Relaxed structures from a DFT study of Ru on Si's site at the 90° Shockley partial in Si (Fd-3m)

They can include metastable forms and reference structures, such as a clean host or a free molecule. Learned potentials proposed many of the starting structures, and made any amorphous part.

The defect in the dipole's cell (RuSi575, charge -1, net moment 0.9 μB), relaxed in r2SCAN:
576
Lattice="18.8602 -18.9094 0.0129 21.0645 18.9094 -0.0214 0 0 15.3992" pbc="T T T"
Si 19.641 -16.149 0.018
Si 21.83 -15.347 0.019
Si 15.068 -12.999 0.015
Si 21.738 -12.989 0.014
Si 17.289 -12.204 0.017
Si 23.923 -12.159 0.013
Si 10.548 -9.868 0.017
Si 17.257 -9.839 0.013
Si 23.896 -9.817 0.009
Si 19.483 -9.053 0.012
Si 19.511 -6.692 0.013
Si 26.122 -6.694 0.002
Si 8.263 -5.882 0.01
Si 15.066 -5.899 0.006
Si 21.737 -5.901 0.01
Si 28.336 -5.929 0.027
Si 28.377 -3.586 0.038
Si 15.167 -3.534 0.006
Si 21.844 -3.543 0.009
Si 3.681 -2.756 0.019
Si 17.437 -2.757 0.006
Si 24.08 -2.751 0.003
Si 17.744 -0.41 0.013
Si 1.082 0.397 0.029
Si 19.978 0.4 -0.005
Si 20.27 2.747 0.006
Si 34.012 2.703 0.015
Si 7.344 2.794 0.001
Si 13.753 2.893 0.016
Si 29.327 3.429 0.046
Si 22.516 3.547 0.006
Si 36.222 3.546 0.004
Si 15.964 3.601 0.007
Si 29.361 5.827 0.021
Si 16.023 5.937 0.009
Si 22.625 5.904 0.004
Si 31.606 6.641 -0.001
Si 18.234 6.708 0.003
Si 24.867 6.681 0.007
Si 24.898 9.047 0.003
Si 18.252 9.055 0.005
Si 13.851 9.823 0.025
Si 20.46 9.849 -0.001
Si 27.132 9.83 0.014
Si 20.424 12.205 -0.004
Si 27.107 12.206 0.001
Si 16.021 12.939 -0.011
Si 22.633 12.996 -0.005
Si 22.537 15.355 -0.008
Si 18.102 16.133 -0.012
Si 3.349 -0.397 0.08
Si 7.634 0.43 0.072
Si 13.827 12.156 0.058
Si 30.589 -2.852 0.161
Si 13.356 0.61 0.262
Si 31.13 -0.61 0.662
Si 11.142 0.617 1.255
Si 33.335 -0.607 1.662
Si 11.723 -3.427 1.806
Si 10.585 2.869 1.759
Si 16.322 -16.148 1.942
Si 18.524 -15.346 1.944
Si 18.421 -12.989 1.939
Si 25.025 -12.957 1.923
Si 13.893 -12.257 1.938
Si 20.628 -12.197 1.937
Si 13.89 -9.865 1.93
Si 20.593 -9.841 1.934
Si 27.185 -9.817 1.907
Si 16.128 -9.064 1.94
Si 29.404 -9.095 1.927
Si 9.431 -9.042 1.943
Si 22.801 -9.04 1.935
Si 29.396 -6.775 1.935
Si 16.162 -6.689 1.942
Si 22.827 -6.689 1.933
Si 9.437 -6.638 1.93
Si 18.407 -5.908 1.938
Si 25.042 -5.907 1.927
Si 11.686 -5.826 1.87
Si 25.131 -3.555 1.931
Si 4.836 -3.533 1.949
Si 18.514 -3.546 1.941
Si 33.744 -2.897 1.928
Si 14.057 -2.703 1.91
Si 20.763 -2.75 1.932
Si 21.046 -0.4 1.914
Si 27.602 -0.425 1.881
Si 23.313 0.393 1.863
Si 37.707 0.401 1.914
Si 23.625 2.74 1.919
Si 4.078 2.762 1.934
Si 16.978 2.752 1.937
Si 32.728 3.384 1.931
Si 19.203 3.545 1.934
Si 25.915 3.493 1.915
Si 6.23 3.61 1.905
Si 12.72 3.731 1.92
Si 32.718 5.799 1.921
Si 19.306 5.9 1.929
Si 25.992 5.869 1.921
Si 12.739 6.04 1.929
Si 14.956 6.736 1.934
Si 21.529 6.698 1.928
Si 8.344 6.769 1.862
Si 28.269 9.028 1.938
Si 14.956 9.064 1.946
Si 21.561 9.058 1.927
Si 17.156 9.846 1.929
Si 23.785 9.848 1.925
Si 17.118 12.189 1.928
Si 23.759 12.212 1.923
Si 19.311 12.988 1.922
Si 25.982 13.01 1.926
Si 19.21 15.338 1.914
Si 21.396 16.143 1.915
Si 21.08 18.502 1.926
Si 31.59 -6.012 2.02
Si 27.347 -2.782 1.966
Si 7.061 -2.705 1.956
Si 14.538 -0.376 2.009
Si 4.481 0.415 2.001
Si 16.754 0.399 1.962
Si 30.379 2.645 2.031
Si 28.251 6.629 1.96
Si 31.569 -3.688 2.091
Si 6.795 -0.337 2.107
Si 29.8 0.34 2.321
Si 11.242 -0.342 3.463
Si 34.248 0.335 3.678
Si 9.474 3.685 3.695
Si 26.087 -9.067 3.84
Si 12.774 -9.033 3.847
Si 12.792 -6.634 3.825
Si 10.663 -2.649 3.753
Si 24.288 -0.402 3.824
Si 36.562 -0.418 3.784
Si 1.103 0.404 3.846
Si 26.504 0.373 3.775
Si 33.982 2.701 3.828
Si 13.694 2.783 3.827
Si 22.529 3.542 3.845
Si 36.207 3.53 3.836
Si 22.636 5.904 3.847
Si 9.453 6.009 3.764
Si 24.88 6.686 3.843
Si 24.915 9.061 3.845
Si 20.416 12.194 3.847
Si 27.15 12.252 3.846
Si 22.623 12.986 3.846
Si 22.52 15.342 3.84
Si 18.106 16.145 3.837
Si 19.647 -16.146 3.869
Si 21.834 -15.341 3.87
Si 15.061 -13.013 3.858
Si 21.734 -12.991 3.863
Si 17.285 -12.215 3.862
Si 23.926 -12.192 3.858
Si 10.547 -9.872 3.863
Si 17.258 -9.851 3.859
Si 23.887 -9.849 3.856
Si 19.483 -9.061 3.859
Si 19.514 -6.701 3.858
Si 26.087 -6.739 3.852
Si 28.303 -6.039 3.855
Si 15.05 -5.872 3.864
Si 21.737 -5.903 3.857
Si 8.325 -5.803 3.864
Si 28.325 -3.732 3.868
Si 34.814 -3.613 3.879
Si 15.128 -3.497 3.871
Si 21.841 -3.549 3.854
Si 8.314 -3.388 3.854
Si 3.656 -2.765 3.864
Si 24.066 -2.755 3.852
Si 17.419 -2.744 3.868
Si 3.336 -0.405 3.87
Si 17.729 -0.397 3.922
Si 13.439 0.425 3.9
Si 19.996 0.396 3.873
Si 20.282 2.746 3.855
Si 26.985 2.7 3.876
Si 7.299 2.894 3.857
Si 15.913 3.55 3.857
Si 29.357 5.821 3.915
Si 16.001 5.902 3.858
Si 31.606 6.634 3.855
Si 18.216 6.687 3.852
Si 11.647 6.773 3.852
Si 18.242 9.037 3.85
Si 11.639 9.093 3.859
Si 13.858 9.815 3.878
Si 20.45 9.838 3.851
Si 27.153 9.86 3.854
Si 13.839 12.138 3.909
Si 16.018 12.955 3.861
Si 30.459 -2.871 4.025
Si 29.32 3.423 3.979
Si 7.708 0.604 4.124
Si 29.901 -0.619 4.528
Si 9.913 0.608 5.124
Si 27.688 -0.613 5.521
Si 10.452 2.852 5.627
Si 11.713 -3.436 5.739
Si 33.409 -0.433 5.713
Si 37.694 0.394 5.704
Si 8.358 6.75 5.715
Si 21.101 18.51 5.742
Si 16.298 -16.157 5.786
Si 18.506 -15.357 5.792
Si 18.411 -12.998 5.79
Si 25.024 -12.942 5.796
Si 13.936 -12.21 5.784
Si 20.62 -12.207 5.789
Si 20.583 -9.851 5.787
Si 13.911 -9.834 5.771
Si 27.193 -9.826 5.761
Si 16.145 -9.051 5.782
Si 22.791 -9.057 5.781
Si 29.399 -9.063 5.794
Si 9.43 -9.047 5.789
Si 16.176 -6.684 5.779
Si 22.81 -6.71 5.783
Si 29.392 -6.741 5.804
Si 9.436 -6.647 5.786
Si 31.598 -6.002 5.843
Si 18.418 -5.907 5.782
Si 25.021 -5.94 5.778
Si 11.681 -5.833 5.763
Si 4.821 -3.55 5.78
Si 25.082 -3.604 5.784
Si 18.529 -3.55 5.782
Si 27.292 -2.895 5.773
Si 33.7 -2.796 5.783
Si 7.031 -2.708 5.771
Si 14.019 -2.697 5.818
Si 20.777 -2.75 5.783
Si 21.064 -0.402 5.791
Si 4.321 0.409 5.822
Si 16.595 0.406 5.845
Si 23.298 0.406 5.773
Si 16.966 2.747 5.785
Si 4.082 2.774 5.783
Si 23.604 2.754 5.781
Si 19.199 3.539 5.776
Si 25.873 3.532 5.778
Si 32.853 3.504 5.786
Si 6.239 3.632 5.801
Si 12.666 3.583 5.755
Si 12.708 5.93 5.763
Si 19.304 5.897 5.776
Si 25.976 5.896 5.779
Si 32.78 5.878 5.775
Si 14.922 6.691 5.783
Si 21.53 6.689 5.773
Si 28.23 6.666 5.809
Si 14.94 9.031 5.797
Si 21.561 9.049 5.773
Si 28.261 9.05 5.787
Si 17.148 9.814 5.776
Si 23.786 9.836 5.772
Si 17.122 12.157 5.771
Si 23.754 12.2 5.768
Si 19.307 12.987 5.77
Si 25.975 12.995 5.77
Si 19.214 15.344 5.765
Si 21.403 16.147 5.766
Si 31.574 -3.679 5.897
Si 6.53 -0.373 5.883
Si 14.274 -0.336 5.946
Si 30.63 2.676 5.888
Si 31.223 0.366 6.174
Si 9.819 -0.371 7.31
Si 26.767 0.339 7.529
Si 10.413 -2.68 7.596
Si 24.449 -0.408 7.64
Si 34.512 0.368 7.602
Si 9.47 3.677 7.587
Si 9.444 6.001 7.642
Si 19.641 -16.149 7.718
Si 21.83 -15.347 7.719
Si 15.068 -12.998 7.715
Si 21.738 -12.989 7.714
Si 17.29 -12.203 7.717
Si 23.923 -12.158 7.712
Si 10.548 -9.867 7.716
Si 17.258 -9.839 7.713
Si 23.896 -9.816 7.709
Si 12.782 -9.054 7.698
Si 19.483 -9.052 7.712
Si 26.104 -9.034 7.686
Si 12.813 -6.67 7.675
Si 19.513 -6.692 7.712
Si 26.123 -6.693 7.702
Si 8.263 -5.882 7.71
Si 15.066 -5.898 7.705
Si 21.74 -5.899 7.71
Si 28.336 -5.926 7.723
Si 28.38 -3.582 7.741
Si 34.805 -3.636 7.683
Si 8.19 -3.508 7.698
Si 15.167 -3.534 7.705
Si 21.85 -3.542 7.714
Si 3.681 -2.756 7.72
Si 17.437 -2.757 7.705
Si 24.088 -2.749 7.71
Si 17.744 -0.41 7.713
Si 36.722 -0.412 7.663
Si 1.082 0.397 7.729
Si 19.978 0.4 7.694
Si 20.27 2.747 7.706
Si 27.023 2.698 7.665
Si 34.012 2.703 7.714
Si 7.344 2.793 7.701
Si 13.753 2.893 7.717
Si 29.33 3.432 7.746
Si 22.516 3.547 7.706
Si 36.222 3.546 7.704
Si 15.964 3.601 7.707
Si 29.362 5.829 7.722
Si 16.023 5.937 7.709
Si 22.625 5.904 7.704
Si 31.607 6.642 7.699
Si 11.649 6.744 7.684
Si 18.234 6.708 7.703
Si 24.867 6.681 7.706
Si 24.898 9.048 7.703
Si 11.642 9.068 7.693
Si 18.252 9.055 7.704
Si 13.852 9.82 7.722
Si 20.46 9.849 7.698
Si 27.132 9.831 7.714
Si 20.424 12.204 7.696
Si 27.107 12.206 7.701
Si 16.021 12.939 7.687
Si 22.633 12.995 7.695
Si 22.537 15.354 7.692
Si 18.102 16.133 7.689
Si 3.349 -0.397 7.78
Si 7.634 0.43 7.771
Si 13.829 12.151 7.752
Si 30.595 -2.858 7.857
Si 13.356 0.61 7.962
Si 31.128 -0.613 8.361
Si 11.142 0.616 8.955
Si 33.332 -0.61 9.361
Si 11.723 -3.427 9.506
Si 10.585 2.868 9.459
Si 16.322 -16.148 9.642
Si 18.524 -15.345 9.644
Si 18.421 -12.989 9.639
Si 25.026 -12.956 9.623
Si 13.893 -12.257 9.638
Si 20.629 -12.197 9.637
Si 13.89 -9.865 9.63
Si 20.594 -9.841 9.634
Si 27.186 -9.815 9.607
Si 16.128 -9.064 9.639
Si 29.401 -9.086 9.629
Si 9.431 -9.042 9.643
Si 22.802 -9.039 9.635
Si 29.395 -6.759 9.636
Si 16.162 -6.689 9.641
Si 22.828 -6.689 9.633
Si 9.437 -6.638 9.63
Si 18.407 -5.908 9.638
Si 25.042 -5.906 9.626
Si 11.686 -5.826 9.569
Si 25.144 -3.559 9.647
Si 4.837 -3.533 9.649
Si 18.513 -3.546 9.64
Si 33.74 -2.9 9.626
Si 20.761 -2.75 9.631
Si 14.057 -2.703 9.609
Si 21.046 -0.4 9.612
Si 27.601 -0.411 9.578
Si 23.313 0.393 9.563
Si 37.707 0.401 9.614
Si 23.625 2.74 9.619
Si 4.078 2.763 9.634
Si 16.978 2.753 9.637
Si 32.728 3.383 9.63
Si 19.203 3.546 9.633
Si 25.915 3.493 9.615
Si 6.23 3.611 9.605
Si 12.72 3.73 9.622
Si 32.718 5.798 9.62
Si 19.306 5.9 9.629
Si 25.992 5.868 9.621
Si 12.74 6.038 9.631
Si 14.956 6.737 9.634
Si 21.529 6.698 9.628
Si 8.344 6.771 9.562
Si 28.269 9.028 9.637
Si 14.957 9.064 9.645
Si 21.561 9.058 9.626
Si 17.156 9.846 9.629
Si 23.785 9.848 9.625
Si 17.118 12.189 9.626
Si 23.759 12.212 9.623
Si 19.31 12.988 9.622
Si 25.982 13.01 9.626
Si 19.21 15.338 9.614
Si 21.396 16.143 9.615
Si 21.08 18.502 9.626
Si 31.596 -6.026 9.714
Si 27.367 -2.773 9.683
Si 7.061 -2.705 9.656
Si 14.538 -0.376 9.708
Si 4.481 0.415 9.7
Si 16.754 0.399 9.661
Si 30.38 2.644 9.732
Si 28.25 6.63 9.66
Si 31.565 -3.71 9.781
Si 6.795 -0.338 9.807
Si 29.798 0.34 10.018
Si 11.242 -0.343 11.163
Si 34.247 0.332 11.376
Si 9.474 3.686 11.394
Si 26.093 -9.057 11.538
Si 12.774 -9.034 11.547
Si 26.093 -6.722 11.55
Si 12.792 -6.635 11.524
Si 28.303 -5.97 11.549
Si 10.663 -2.649 11.453
Si 24.287 -0.406 11.524
Si 36.562 -0.419 11.483
Si 1.103 0.405 11.546
Si 26.502 0.373 11.473
Si 33.982 2.699 11.528
Si 13.695 2.782 11.527
Si 22.529 3.542 11.545
Si 36.206 3.528 11.536
Si 22.636 5.904 11.547
Si 9.453 6.011 11.464
Si 24.88 6.685 11.543
Si 18.242 9.037 11.55
Si 24.915 9.06 11.545
Si 20.416 12.194 11.547
Si 27.15 12.252 11.546
Si 22.623 12.986 11.546
Si 22.52 15.343 11.54
Si 18.103 16.144 11.536
Si 19.649 -16.145 11.569
Si 21.835 -15.339 11.57
Si 15.06 -13.014 11.558
Si 21.736 -12.988 11.562
Si 17.284 -12.216 11.561
Si 23.929 -12.187 11.557
Si 10.547 -9.873 11.563
Si 17.257 -9.851 11.559
Si 23.891 -9.842 11.556
Si 19.482 -9.061 11.558
Si 19.514 -6.701 11.557
Si 15.05 -5.873 11.564
Si 21.738 -5.903 11.557
Si 8.325 -5.804 11.564
Ru 28.337 -3.686 11.567
Si 34.811 -3.614 11.577
Si 15.127 -3.497 11.57
Si 21.838 -3.548 11.553
Si 8.315 -3.388 11.554
Si 3.657 -2.765 11.564
Si 24.062 -2.758 11.553
Si 17.417 -2.745 11.566
Si 3.336 -0.404 11.57
Si 17.729 -0.398 11.622
Si 13.439 0.424 11.6
Si 19.996 0.396 11.572
Si 20.282 2.746 11.555
Si 26.985 2.698 11.577
Si 7.3 2.895 11.556
Si 15.913 3.551 11.557
Si 29.356 5.821 11.615
Si 16.001 5.903 11.558
Si 31.605 6.632 11.554
Si 18.216 6.687 11.552
Si 11.645 6.777 11.551
Si 11.637 9.099 11.558
Si 13.859 9.814 11.578
Si 20.45 9.838 11.551
Si 27.153 9.86 11.554
Si 13.841 12.136 11.61
Si 16.019 12.953 11.561
Si 30.457 -2.902 11.726
Si 29.318 3.422 11.678
Si 7.709 0.605 11.823
Si 29.891 -0.643 12.215
Si 9.914 0.608 12.823
Si 27.673 -0.633 13.208
Si 10.452 2.853 13.327
Si 11.713 -3.436 13.438
Si 33.408 -0.434 13.412
Si 37.694 0.393 13.404
Si 8.359 6.755 13.414
Si 21.101 18.51 13.442
Si 16.297 -16.157 13.486
Si 18.506 -15.358 13.492
Si 18.41 -12.999 13.489
Si 25.025 -12.94 13.496
Si 13.934 -12.213 13.483
Si 20.619 -12.208 13.488
Si 20.582 -9.853 13.486
Si 13.909 -9.837 13.47
Si 27.193 -9.82 13.459
Si 16.144 -9.052 13.482
Si 22.79 -9.06 13.48
Si 9.43 -9.048 13.489
Si 29.396 -9.048 13.488
Si 16.175 -6.686 13.478
Si 22.806 -6.715 13.484
Si 29.391 -6.715 13.499
Si 9.436 -6.647 13.485
Si 31.602 -6.006 13.544
Si 18.417 -5.908 13.481
Si 25.016 -5.948 13.477
Si 11.681 -5.833 13.463
Si 18.525 -3.551 13.481
Si 25.075 -3.618 13.475
Si 4.821 -3.55 13.48
Si 27.293 -2.92 13.46
Si 20.772 -2.751 13.48
Si 33.703 -2.794 13.482
Si 7.031 -2.707 13.47
Si 14.019 -2.697 13.518
Si 21.063 -0.403 13.491
Si 4.321 0.41 13.521
Si 16.596 0.405 13.545
Si 23.297 0.406 13.471
Si 16.966 2.746 13.484
Si 4.082 2.775 13.483
Si 23.605 2.753 13.48
Si 19.2 3.539 13.476
Si 25.874 3.53 13.48
Si 32.849 3.497 13.486
Si 6.24 3.634 13.5
Si 12.666 3.584 13.454
Si 12.708 5.93 13.461
Si 19.304 5.897 13.476
Si 25.976 5.894 13.479
Si 32.777 5.873 13.475
Si 14.922 6.693 13.484
Si 21.531 6.689 13.473
Si 28.23 6.665 13.509
Si 14.94 9.032 13.499
Si 21.561 9.05 13.473
Si 28.261 9.049 13.487
Si 17.148 9.815 13.476
Si 23.786 9.836 13.472
Si 17.122 12.157 13.472
Si 23.754 12.2 13.468
Si 19.307 12.987 13.47
Si 25.975 12.995 13.47
Si 19.212 15.344 13.464
Si 21.401 16.147 13.465
Si 31.577 -3.685 13.611
Si 6.531 -0.372 13.583
Si 14.274 -0.337 13.646
Si 30.623 2.667 13.585
Si 31.217 0.352 13.866
Si 9.819 -0.371 15.01
Si 26.765 0.33 15.233
Si 10.413 -2.68 15.296
Si 24.445 -0.41 15.339
Si 34.511 0.369 15.3
Si 9.47 3.678 15.286
Si 9.444 6.002 15.34
Si 12.782 -9.055 15.397
Si 26.104 -9.034 15.386
Si 12.812 -6.671 15.375
Si 34.805 -3.636 15.385
Si 8.19 -3.508 15.398
Si 36.721 -0.412 15.362
Si 27.022 2.693 15.365
Si 11.648 6.746 15.379
Si 11.642 9.072 15.386
